Computed values

Crystal & Space group & Case & experiment & Functional & Remark & Result \\
\hline
rutile-type ZrO2 & P42/mnm & -2.4% biaxial strain in the (100) plane & ZrO2 (phase not stated): band gap 5.8 eV (gate oxide) & AM05 & - & calculated bandgap 3.48 eV \\
MnAs & P6$_3$/mmc, no. 194 & hexagonal wurtzite as starting point & formation enthalpy -56.9 kJ/mol (298.15 K) & MACE-MPA-0 (machine-learned potential) & not the ground state & formation energy per atom -0.04 eV per atom \\